Calculated properties

formula  symmetry  case  functional  result
tetragonal MnAl<sub>2</sub>Ga  #136  -  PBEsol  D<sub>calc</sub> 4.675 g/cm3; ⟨d<sub>NN</sub>⟩ 2.396 angstrom; a 6.130 angstrom; unit-cell parameter c 6.753 angstrom; mean Ga–neighbor distance (2 nearest neighbors) 2.370 angstrom; mean Al–neighbor distance (2 nearest neighbors) 2.458 angstrom
tetragonal ordered ZnS<sub>0.8</sub>Te<sub>0.2</sub>  #82  neutral H interstitial (H<sub>i</sub>), calculated in a cell of 30 atoms  PBEsol+D3(BJ)  total magnetic moment per cell 1 μ_B; maximum site-projected spin moment 0.428 μ_B
orthorhombic LaO<sub>3</sub>  #63  -  PBEsol  E<sub>form</sub> -2.20 eV per atom
monoclinic Sr<sub>2</sub>NiGe<sub>2</sub>  #12  neutral Ni vacancy (V<sub>Ni</sub>), calculated in a cell of 30 atoms  r2SCAN  electronic density of states near the Fermi level (within about 0.4 eV) 0.551 states/eV per atom